RPBE-D3//r2SCAN+rVV10 run on NH₂ on the chlorinated monoclinic HfO₂ (-111) surface (Cl: 2.3 terminal, 6.9 bridging per nm²), undissociated, 0.76 molecules/nm² (remark: not checked against measurements) finished: adsorption energy (negative if bound) = -0.65 eV
r2SCAN+rVV10 run on N₂H₄ on pristine rutile-type TiO₂(110), undissociated, 0.87 molecules/nm² (remark: depends on the slab's thickness) finished: adsorption energy (negative if bound) = -1.98 eV